Simulation summary

formula & space group & experiment & method & calculated VBM–CBM gap [eV] \\
\hline
BaNi$_{5}$Ge$_{3}$ & Cmcm, No. 63 & - & DFT-HSE06 & 0.00 \\
ScMoF6 & Fm-3m & - & DFT-HSE06 & 4.01 \\
CsRbSe$_{5}$ & Cm, No. 8 & - & DFT-HSE06 & 1.63 \\
Cs2Pb3 & C2/c & - & DFT-HSE06 & 0.21 \\
CrNb$_{2}$Se$_{2}$S$_{4}$ & Pm, No. 6 & - & DFT-HSE06 & 0.00 \\
RbPtP & P-6m2, No. 187 & - & r2SCAN+rVV10 & 0.00 \\
UNiP$_{2}$ & I4/mmm, No. 139 & - & DFT-HSE06 & 0.00 \\
cesium (Cs) & Cmcm, No. 63 & Cs (bcc, Im-3m): band gap 0 eV (a metal, no gap) & DFT-r2SCAN & 0.00 \\
K2Li2ThTe4 & C2/m & - & DFT-HSE06 & 2.00 \\
FrRb$_{3}$Na$_{2}$Bi$_{2}$ & P3m1, No. 156 & - & DFT-HSE06 & 0.33 \\
NaAmSe$_{2}$ & R-3m, No. 166 & - & DFT-HSE06 & 0.94 \\
C$_{12}$H$_{10}$Cl$_{2}$HgN$_{2}$ & P-1, No. 2 & - & r2SCAN+rVV10 & 2.24 \\